Calculated properties

Q: What does DFT-r2SCAN give for ZrRhGe in Pnma?
A: The atomic volume is 16.7 A^3/atom.

Task: estimate the DFT-r2SCAN result for monoclinic Bi$_{2}$Sb$_{3}$As$_{3}$O$_{12}$ in Pc.
Answer: surface area fraction of the dominant form on the equilibrium crystal shape 75 % and Wulff-averaged surface energy 0.20 J m⁻²

Task: estimate the DFT-r2SCAN result for Cs3Y2I9 in P-3m1.
Answer: rigidity modulus 6 GPa and Young's modulus 16 GPa

Q: What does DFT-r2SCAN give for the (112) surface of triclinic PbGe$_{7}$O$_{16}$ in P1 (remark: may be polar)?
A: The specific surface energy is 0.93 J m⁻².

Task: estimate the DFT-r2SCAN result for a neutral Hf monovacancy in hexagonal Hf$_{3}$Ni$_{3}$Pt$_{9}$In in P$\bar{6}$m2.
Answer: change in net magnetic moment per vacancy 3.35 μB

Q: What does DFT-r2SCAN give for orthorhombic TiNiRh$_{2}$ in Cmcm?
A: The K$_{0}$ is 225 GPa.

Q: What does DFT-r2SCAN give for monoclinic Be$_{2}$TeO$_{5}$ in C2/c?
A: The atomic volume is 9.8 A^3/atom.

Q: What does DFT-HSE06 give for tetragonal Cd$_{2}$TiTe$_{4}$ in I$\bar{4}$?
A: The theoretical energy band gap is 1.25 eV.

Q: What does DFT-r2SCAN give for the (2$\bar{1}$0) surface of triclinic Be$_{8}$Ge$_{8}$P$_{15}$N in P1 (remark: may be polar)?
A: The specific surface energy is 1.15 J m⁻².

Q: What does DFT-r2SCAN give for the zirconium iron germanide ZrFeGe2 in #55?
A: The lowest antisite pair formation energy is 2.11 eV.

As measured, Na (Im-3m) has a work function of 2.8 eV (approximate).
Task: estimate the DFT-r2SCAN result for the (501) surface of Na in P42/mnm.
Answer: workfunction 2.70 eV

Q: What does DFT-r2SCAN give for the (110) surface of cubic rhenium mononitride in Pm$\bar{3}$m?
A: The workfunction is 4.19 eV.

Task: estimate the DFT-r2SCAN result for orthorhombic Zr$_{30}$In$_{4}$BCBi$_{18}$ in Pmc2$_{1}$.
Answer: theoretical energy band gap 0.00 eV

Task: estimate the r2SCAN+U result for orthorhombic CaNiO$_{3}$ in Pnma.
Answer: D$_{calc}$ 4.43 g/cm3 and energy above the convex hull of competing phases 18 meV per atom

Q: What does DFT-r2SCAN give for LuSc7RuPd5CuAu in P4/nmm?
A: The K$_{0}$ is 116 GPa.

Q: What does DFT-r2SCAN give for monoclinic Hf$_{17}$Ge$_{18}$ in P2$_{1}$?
A: The atomic volume is 18.5 A^3/atom.

Task: estimate the r2SCAN+rVV10 result for orthorhombic NaLaCuH$_{5}$ in Ama2.
Answer: atomic volume 12.1 A^3/atom

Task: estimate the DFT-r2SCAN result for monoclinic Y$_{2}$HfTa$_{2}$Ge$_{4}$ in P2$_{1}$.
Answer: rigidity modulus 83 GPa and Young's modulus 207 GPa

Q: What does DFT-r2SCAN give for the (102) surface of tetragonal SrCu$_{2}$Ge$_{2}$ in I4/mmm?
A: The workfunction is 3.24 eV.

Q: What does DFT-r2SCAN give for the (100) surface of orthorhombic ScTi$_{5}$N$_{3}$ in Pmn2$_{1}$?
A: The specific surface energy is 2.54 J m⁻².

Q: What does r2SCAN+rVV10 give for La2CoSi in R3m?
A: The D$_{calc}$ is 5.62 g/cm3, the energy above the convex hull of competing phases is 75 meV per atom, the crystal binding energy relative to isolated atoms is 4.98 eV/atom and the total density of states (TDOS) at E$_{F}$ is 0.75 per eV per atom.

Q: What does r2SCAN+U give for FeInGaO4 in P2/m?
A: The D$_{calc}$ is 6.08 g/cm3 and the energy above the convex hull of competing phases is 5 meV per atom.

Q: What does DFT-r2SCAN give for monoclinic Al$_{2}$GeO$_{5}$ in C2/c?
A: The theoretical energy band gap is 5.04 eV.

Task: estimate the r2SCANh result for Ba3NF3 in P21/m.
Answer: atomic volume 22.7 A^3/atom

Q: What does r2SCAN+rVV10 give for orthorhombic LiAl$_{6}$Sb$_{6}$I in Pmn2$_{1}$?
A: The rigidity modulus is 23 GPa and the Young's modulus is 59 GPa.

Q: What does DFT (LDA) give for the (100) surface of cubic Mg$_{3}$Cu$_{2}$ in P4$_{1}$32?
A: The specific surface energy is 1.16 J m⁻².

Q: What does r2SCAN+rVV10 give for K6YZr4Se10 in P-1?
A: The rigidity modulus is 25 GPa and the Young's modulus is 62 GPa.

Q: What does DFT-r2SCAN give for the (10$\bar{1}$) surface of monoclinic Ta$_{2}$FeOsAl$_{2}$ in P2$_{1}$/m?
A: The specific surface energy is 2.61 J m⁻².

Q: What does r2SCAN+rVV10 give for monoclinic NbVO$_{2}$F$_{6}$ in Cm?
A: The ΔH$_{f}$ is -3.05 eV/atom.

Q: What does DFT-r2SCAN give for Ta36AuSi17C18 in P-6m2?
A: The K$_{0}$ is 235 GPa.

Q: What does DFT-r2SCAN give for hexagonal Ca$_{2}$NiOs$_{3}$ in P6$_{3}$/mmc?
A: The theoretical energy band gap is 0.00 eV.

Task: estimate the r2SCAN+rVV10 result for tetragonal KTaN$_{2}$ in P4/nmm.
Answer: atomic volume 16.7 A^3/atom